Simulation summary

formula; system; method; remark; result
polar orthorhombic (Pca21) HfO2 with Ti on 18.8% of the cation sites; zero external stress, one Hf26Ti6O64 SQS supercell, one domain, index 1 for the long axis and 3 for the polar axis, pointing along P relative to fluorite; PBEsol; "not checked against measurements; functionals disagree widely"; 33 component of the piezoelectric stress tensor e -1.86 C/m²
La,Nb-codoped polar orthorhombic HfO2 (Pca2₁) with 6.25% La and 6.25% Nb on the cation sites; (001) thin film under +2% epitaxial strain, equal biaxial, one Hf28La2Nb2O64 SQS supercell, single-domain, Cartesian 1 along the longest lattice vector of the polar cell, 3 along +P with fluorite as the zero of polarization; LDA; not checked against measurements; "33 component of the piezoelectric stress tensor e -2.24 C/m²; 31 component of the piezoelectric stress tensor e -2.70 C/m²; 32 component of the piezoelectric stress tensor e -1.76 C/m²; 15 component of the piezoelectric stress tensor e -0.50 C/m²; 24 component of the piezoelectric stress tensor e 0.55 C/m²"
wurtzite Al0.83Sc0.17N with La on 16.7% of the cation sites; stress-free, one quasi-random Al32Sc8La8N48 cell, single domain; r2SCAN; not checked against measurements; "33 component of the piezoelectric stress tensor e 1.82 C/m²; 31 component of the piezoelectric stress tensor e -0.56 C/m²; 15 component of the piezoelectric stress tensor e -0.53 C/m²; e31,eff of a substrate-clamped thin film -1.41 C/m²"
wz-ZnO with Ti and compensating vacancies on 2.08% and 2.08% of the cation lattice sites, respectively; zero pressure, one Zn46TiO48 SQS, single-domain state; r2SCAN+rVV10; not checked against measurements; "33 component of the piezoelectric stress tensor e 1.30 C/m²; 31 component of the piezoelectric stress tensor e -0.67 C/m²; 15 component of the piezoelectric stress tensor e -0.51 C/m²; e31,eff of a substrate-clamped thin film -1.36 C/m²"
ZrO2:Sr (Pca2₁, Sr on 6.25% of cation sites, 3.12% of O sites vacant for charge balance), dopants filling adjacent (010) cation planes in turn; cell and ions relaxed to zero stress, Zr30Sr2O62 cell, single-domain state, 1 along the long axis, 3 along P measured from the fluorite phase; PBEsol; not checked against measurements; "33 component of the piezoelectric stress tensor e -1.16 C/m²; 31 component of the piezoelectric stress tensor e -1.37 C/m²; 32 component of the piezoelectric stress tensor e -1.54 C/m²; 15 component of the piezoelectric stress tensor e -0.40 C/m²; 24 component of the piezoelectric stress tensor e 0.58 C/m²"
polar orthorhombic (Pca21) Hf0.5Zr0.5O2 with Ti on 3.12% of the cation sites; zero external stress, one Zr16Hf15TiO64 SQS supercell, one domain, index 1 for the long axis and 3 for the polar axis, pointing along P relative to fluorite; r2SCAN; not checked against measurements; "33 component of the piezoelectric stress tensor e -1.60 C/m²; 31 component of the piezoelectric stress tensor e -2.44 C/m²; 32 component of the piezoelectric stress tensor e -1.96 C/m²; 15 component of the piezoelectric stress tensor e -0.43 C/m²; 24 component of the piezoelectric stress tensor e 0.65 C/m²"
aluminum-doped HfO2 in the polar Pca2_1 phase, Al on 6.25% of cation sites with compensating V_O on 1.56% of O sites; (111) thin film under +2% epitaxial strain, equal biaxial, one Hf30Al2O63 SQS supercell, single-domain, Cartesian 1 along the longest lattice vector of the polar cell, 3 along +P with fluorite as the zero of polarization; r2SCAN+rVV10; not checked against measurements; "33 component of the piezoelectric stress tensor e -1.35 C/m²; 31 component of the piezoelectric stress tensor e -1.89 C/m²; 32 component of the piezoelectric stress tensor e -1.11 C/m²; 15 component of the piezoelectric stress tensor e -0.15 C/m²; 24 component of the piezoelectric stress tensor e 0.73 C/m²"
wurtzite ZnO with Ca on 25% of the cation sites; (0001) film at -3% biaxial strain, one quasi-random Zn36Ca12O48 cell, single domain; LDA; not checked against measurements; "33 component of the piezoelectric stress tensor e 1.20 C/m²; 31 component of the piezoelectric stress tensor e -0.72 C/m²; 15 component of the piezoelectric stress tensor e -0.64 C/m²; e31,eff of a substrate-clamped thin film -1.38 C/m²"
polar orthorhombic (Pca21) HfO2 with Te on 3.12% of the cation sites; zero external stress, one Hf31TeO64 SQS supercell, one domain, index 1 for the long axis and 3 for the polar axis, pointing along P relative to fluorite; r2SCAN+rVV10; not checked against measurements; "33 component of the piezoelectric stress tensor e -1.23 C/m²; 31 component of the piezoelectric stress tensor e -1.58 C/m²; 32 component of the piezoelectric stress tensor e -1.35 C/m²; 15 component of the piezoelectric stress tensor e -0.24 C/m²; 24 component of the piezoelectric stress tensor e 0.63 C/m²"
lanthanum-doped ZrO2 in the polar Pca2_1 phase, La on 12.5% of cation sites with compensating V_O on 3.12% of O sites; (001) thin film under 0% epitaxial strain, equal biaxial, one Zr28La4O62 SQS supercell, single-domain, Cartesian 1 along the longest lattice vector of the polar cell, 3 along +P with fluorite as the zero of polarization; PBEsol; "not checked against measurements; the polar phase is strongly distorted"; "33 component of the piezoelectric stress tensor e -0.15 C/m²; 31 component of the piezoelectric stress tensor e 0.07 C/m²; 32 component of the piezoelectric stress tensor e -0.62 C/m²; 15 component of the piezoelectric stress tensor e 0.20 C/m²; 24 component of the piezoelectric stress tensor e 0.90 C/m²"
wurtzite-structure AlN with 41.7% of its cation sites occupied by Cr; zero pressure, one Al28Cr20N48 SQS, single-domain state; HSE06; "not checked against measurements; an electronic state is unsure"; "33 component of the piezoelectric stress tensor e 3.83 C/m²; 31 component of the piezoelectric stress tensor e -0.75 C/m²; 15 component of the piezoelectric stress tensor e 0.00 C/m²; e31,eff of a substrate-clamped thin film -5.78 C/m²"
wurtzite AlN with Be on 18.8% of the cation sites and compensating vacancies on 6.25% of the N sites; stress-free, one quasi-random Al39Be9N45 cell, single domain; LDA; not checked against measurements; "33 component of the piezoelectric stress tensor e 1.52 C/m²; 31 component of the piezoelectric stress tensor e -0.56 C/m²; 15 component of the piezoelectric stress tensor e -0.29 C/m²; e31,eff of a substrate-clamped thin film -1.08 C/m²"
gallium-doped HfO2 in the polar Pca2_1 phase, Ga on 18.8% of cation sites with compensating V_O on 4.69% of O sites; zero external stress, one Hf26Ga6O61 SQS supercell, one domain, index 1 for the long axis and 3 for the polar axis, pointing along P relative to fluorite; LDA; not checked against measurements; "33 component of the piezoelectric stress tensor e -1.42 C/m²; 31 component of the piezoelectric stress tensor e -0.55 C/m²; 32 component of the piezoelectric stress tensor e -0.96 C/m²; 15 component of the piezoelectric stress tensor e 0.08 C/m²; 24 component of the piezoelectric stress tensor e 0.52 C/m²"
wurtzite AlN with Gd on 16.7% of the cation sites; (0001) film at 0% biaxial strain, one quasi-random Al40Gd8N48 cell, single domain; LDA; not checked against measurements; "33 component of the piezoelectric stress tensor e 1.77 C/m²; 31 component of the piezoelectric stress tensor e -0.76 C/m²; 15 component of the piezoelectric stress tensor e -0.45 C/m²; e31,eff of a substrate-clamped thin film -1.49 C/m²"
polar orthorhombic (space group No. 29) Hf0.5Zr0.5O2 co-substituted with Gd (3.12% of cation sites) and Sc (3.12% of cation sites) plus compensating O-site vacancies (1.56% of O sites); zero external stress, one Hf15Zr15GdScO63 SQS supercell, one domain, index 1 for the long axis and 3 for the polar axis, pointing along P relative to fluorite; r2SCAN+rVV10; not checked against measurements; "33 component of the piezoelectric stress tensor e -1.47 C/m²; 31 component of the piezoelectric stress tensor e -1.26 C/m²; 32 component of the piezoelectric stress tensor e -1.68 C/m²; 15 component of the piezoelectric stress tensor e -0.16 C/m²; 24 component of the piezoelectric stress tensor e 0.64 C/m²"
wz-Al0.75Sc0.25N:Ca,Zr with 2.08% Ca and 2.08% Zr as percentages of all cation sites; zero pressure, one Al34Sc12ZrCaN48 SQS, single-domain state; r2SCAN+rVV10; not checked against measurements; "33 component of the piezoelectric stress tensor e 2.22 C/m²; 31 component of the piezoelectric stress tensor e -0.70 C/m²; 15 component of the piezoelectric stress tensor e -0.30 C/m²; e31,eff of a substrate-clamped thin film -1.88 C/m²"